AlB2BiO6 (R-3) was studied in DD-r2SCANH with spin-orbit coupling, where its difference between the lowest direct and fundamental band gaps (E_dir − Eg) in DD-r2SCANH equals 0.16 eV. Within r2SCAN, a (10-13) slab of 6H-BaFeO3 (P63/mmc) is found to have a surface energy γ of 1.03 J/m2. Bi17In6GaO36 (P1) was studied in r2SCANh, where its computed band gap equals 3.35 eV. AlSe3Si (P-31m) was studied in r2SCAN+rVV10, where its D_calc equals 4.25 g/cm^3, its formation energy ΔEcp relative to the most competing phases equals 1 meV atom⁻¹ and its atomization energy per atom equals 4.06 eV/atom.